Ge3Si3N8 (Pm) by PBE -> atomic volume 12 Å^3/atom
Sb2Se3 (C2/m) by PBE+D4 -> theoretical band-gap energy 0.0 eV; vs experiment: Sb2Se3 (orthorhombic, Pnma): band gap 1.2 eV